When substitutional B at the Mo site 3.1 Å below the Si-terminated (112) surface of tetragonal MoSi2 (B displaced from the lattice site after relaxation) is calculated with rev-vdW-DF2 (remark: this method missed its lab check on pure metals; a host atom moved far off its site; metastable, as the impurity lies lower away from the site), the E_form(B_Mo) with respect to BH3(g) − 3/2 H2(g) and solid Mo is 2.56 eV.
We ran BEEF-vdW on rescaled rev-vdW-DF2 geometries on Mg in place of one Si atom 3.5 Å below the Ni-terminated δ-Ni2Si(100) surface (axes b < a < c) (remark: the same calculation in rev-vdW-DF2 missed its lab check on pure metals; the clean slab may be magnetic) and found that its substitution energy of Mg for Si relative to bulk Mg and bulk Si is 1.32 eV.
We ran r²SCAN+rVV10 on rescaled rev-vdW-DF2 geometries on Ag in place of one Si atom in the top plane of the Ni/Si-terminated NiSi(111) surface (axes b < a < c) (remark: the same calculation in rev-vdW-DF2 missed its lab check on pure metals) and found that its substitution energy of Ag for Si relative to bulk Ag and bulk Si is 0.84 eV and its E_seg (vs. equivalent site 4.9 Å deep, negative when this site is preferred) is -1.17 eV.
When one Ta atom filling a single Rh vacancy 2.3 Å beneath the Al/Rh-terminated (110) facet of RhAl is calculated with r²SCAN+rVV10 on rescaled rev-vdW-DF2 geometries (remark: the same calculation in rev-vdW-DF2 missed its lab check on pure metals), the substitution energy of Ta for Rh relative to bulk Ta and bulk Rh is 2.70 eV and the E_seg (vs. equivalent site 4.3 Å deep, negative when this site is preferred) is -1.11 eV.
When Pt(111) with one Pt atom 2.3 Å below the surface replaced by P (P displaced from the lattice site after relaxation) is calculated with rev-vdW-DF2 (remark: this method missed its lab check on pure metals), the E_form(P_Pt) with respect to PH3(g) − 3/2 H2(g) and solid Pt is -1.10 eV and the E_seg (vs. equivalent site 4.6 Å deep, negative when this site is preferred) is -0.69 eV.
When Ir(100) with one Ir atom 3.8 Å below the surface replaced by Ag is calculated with r²SCAN+rVV10 on rescaled rev-vdW-DF2 geometries (remark: the same calculation in rev-vdW-DF2 missed its lab check on pure metals; the real surface reconstructs, unlike this one), the substitution energy of Ag for Ir relative to bulk Ag and bulk Ir is 1.41 eV.
We ran r²SCAN+rVV10 on rescaled rev-vdW-DF2 geometries on one Mo atom filling a single Ni vacancy 2.1 Å beneath the Al/Ni-terminated (110) facet of NiAl (remark: the same calculation in rev-vdW-DF2 missed its lab check on pure metals) and found that its E_sub (Mo from Mo(s), Ni to FM Ni(s)) is 2.16 eV and its E_seg (vs. equivalent site 4.2 Å deep, negative when this site is preferred) is 0.31 eV.
We ran r²SCAN+rVV10 on rescaled rev-vdW-DF2 geometries on one copper atom incorporated on the silicon sublattice in the outermost plane of the silicon-terminated (011) face of PtSi (b < a < c setting) (remark: the same calculation in rev-vdW-DF2 missed its lab check on pure metals) and found that its substitution energy of Cu for Si relative to bulk Cu and bulk Si is 0.59 eV and its E_seg (vs. equivalent site 5.1 Å deep, negative when this site is preferred) is 0.11 eV.
We ran rev-vdW-DF2 on molybdenum incorporated at one Al lattice site 4.7 Å beneath the Al-terminated (001) surface of CuAl2 (θ) (remark: this method missed its lab check on pure metals) and found that its substitution energy of Mo for Al relative to bulk Mo and bulk Al is 0.73 eV.
When Cl in place of one Si atom 0.4 Å below the Sc-terminated ScSi(010) surface (axes c < a < b, Cl relaxes off the site) is calculated with BEEF-vdW on rescaled rev-vdW-DF2 geometries (remark: the same calculation in rev-vdW-DF2 missed its lab check on pure metals), the substitution energy of Cl for Si (Cl referenced to gas-phase HCl minus ½ H2, Si to solid Si) is -1.10 eV.
We ran rev-vdW-DF2 on Al in place of one Si atom in the top plane of the Co/Si-terminated CoSi(100) surface (remark: this method missed its lab check on pure metals; the clean slab may be magnetic) and found that its substitution energy of Al for Si relative to bulk Al and bulk Si is 0.16 eV.
When one arsenic atom incorporated on the ruthenium sublattice of RuAl at 1.3 Å below the aluminum-terminated (100) face is calculated with rev-vdW-DF2 (remark: this method missed its lab check on pure metals; metastable, as the impurity lies over 1 eV lower away from the site), the E_form(As_Ru) with respect to AsH3(g) − 3/2 H2(g) and solid Ru is 1.07 eV and the E_seg (vs. equivalent site 4.3 Å deep, negative when this site is preferred) is 0.73 eV.
When a single Ga_Mo defect on a site 2.3 Å under the stepped (321) surface of Mo is calculated with r²SCAN+rVV10 on rescaled rev-vdW-DF2 geometries (remark: the same calculation in rev-vdW-DF2 missed its lab check on pure metals), the E_form(Ga_Mo) with respect to GaH3(g) − 3/2 H2(g) and solid Mo is -1.55 eV and the E_seg (vs. equivalent site 4.0 Å deep, negative when this site is preferred) is 0.12 eV.
When Cu(111) with one Cu atom 4.1 Å below the surface replaced by Ta is calculated with BEEF-vdW on rescaled rev-vdW-DF2 geometries (remark: the same calculation in rev-vdW-DF2 missed its lab check on pure metals), the substitution energy of Ta for Cu relative to bulk Ta and bulk Cu is 1.26 eV.
We ran RPBE on rescaled rev-vdW-DF2 geometries on one indium atom incorporated on the silicon sublattice in the outermost plane of the silicon-terminated (10-12) face of TaSi2 (remark: the same calculation in rev-vdW-DF2 missed its lab check on pure metals) and found that its E_form(In_Si) with respect to InH3(g) − 3/2 H2(g) and solid Si is -1.18 eV and its E_seg (vs. equivalent site 4.2 Å deep, negative when this site is preferred) is -1.59 eV.
We ran r²SCAN+rVV10 on rescaled rev-vdW-DF2 geometries on Si in place of one Ti atom 1.0 Å below the Si-terminated C49-TiSi2(021) surface (axes a < c < b) (remark: the same calculation in rev-vdW-DF2 missed its lab check on pure metals; the real surface would probably be partly covered by its own adatoms) and found that its substitution energy of Si for Ti relative to bulk Si and bulk Ti is 3.03 eV.
We ran rev-vdW-DF2 on one magnesium atom incorporated on the silicon sublattice in the outermost plane of the silicon-terminated (011) face of IrSi (b < a < c setting) (remark: this method missed its lab check on pure metals) and found that its substitution energy of Mg for Si relative to bulk Mg and bulk Si is 0.29 eV.
When Br in place of one Si atom in the top plane of the Si-terminated CoSi2(111) surface (Br relaxes off the site) is calculated with r²SCAN+rVV10 on rescaled rev-vdW-DF2 geometries (remark: the same calculation in rev-vdW-DF2 missed its lab check on pure metals; the thin clean slab is slightly more stable with its upper planes slid), the substitution energy of Br for Si (Br referenced to gas-phase HBr minus ½ H2, Si to solid Si) is -0.23 eV and the E_seg (vs. equivalent site 6.1 Å deep, negative when this site is preferred) is -3.93 eV.
We ran BEEF-vdW on rescaled rev-vdW-DF2 geometries on I substituting for one Al atom at a depth of 1.1 Å in Al-terminated Al3Ta(110) (I displaced from the lattice site after relaxation) (remark: the same calculation in rev-vdW-DF2 missed its lab check on pure metals; metastable, as the impurity lies lower away from the site) and found that its substitution energy of I for Al (I referenced to gas-phase HI minus ½ H2, Al to solid Al) is 1.94 eV and its E_seg (vs. equivalent site 4.0 Å deep, negative when this site is preferred) is -2.88 eV.
We ran RPBE on rescaled rev-vdW-DF2 geometries on Rh(111) with one Rh atom 2.2 Å below the surface replaced by B (B displaced from the lattice site after relaxation) (remark: the same calculation in rev-vdW-DF2 missed its lab check on pure metals) and found that its E_form(B_Rh) with respect to BH3(g) − 3/2 H2(g) and solid Rh is -0.26 eV and its E_seg (vs. equivalent site 4.3 Å deep, negative when this site is preferred) is -0.56 eV.
When the Al-terminated γ-TiAl(110) surface with one topmost-layer Al atom replaced by Ru ((hkl) based on the 4-atom cell) is calculated with rev-vdW-DF2 (remark: this method missed its lab check on pure metals), the substitution energy of Ru for Al relative to bulk Ru and bulk Al is 0.35 eV and the E_seg (vs. equivalent site 5.5 Å deep, negative when this site is preferred) is 0.53 eV.
When Sn on Ta's site in amorphous Ru37Ta37N26 (mean over sites) is calculated with RPBE on r²SCAN geometries (remark: not checked against measurements; a learned potential made the glass; only 2 sites gave a value), the substitutional formation energy referenced to bulk Sn and bulk Ta is 2.56 eV.
When Cu in place of one Co atom 4.1 Å below the Al/Co-terminated CoAl(110) surface is calculated with r²SCAN+rVV10 on rescaled rev-vdW-DF2 geometries (remark: the same calculation in rev-vdW-DF2 missed its lab check on pure metals; the slab may have a lower magnetic state), the E_sub (Cu from Cu(s), Co to FM Co(s)) is 0.96 eV.
When a substitutional Hf atom in the top layer of Ta(110) is calculated with r²SCAN+rVV10 on rescaled rev-vdW-DF2 geometries (remark: the same calculation in rev-vdW-DF2 missed its lab check on pure metals), the substitution energy of Hf for Ta relative to bulk Hf and bulk Ta is -0.24 eV and the E_seg (vs. equivalent site 4.6 Å deep, negative when this site is preferred) is -0.65 eV.